Computed values

Crystal  Case  Method  Remark  Result
twin boundary along (413) in the β phase of tin  -  r²SCAN  r2SCAN puts another bulk phase lower; a lower structure may exist; may depend on the cell's size  shortest Sn-Sn distance 2.91 Å
Sn at the Σ3(110) twist GB in bcc Mo  dopant on Mo site, 4.75 dopant atoms/nm²  r²SCAN  -  shortest Sn-Sn distance 2.73 Å; shortest Sn-Mo distance 2.77 Å; Bader charge of the Sn solute -0.21 e; expansion normal to the boundary, relative to the clean one 0.12 Å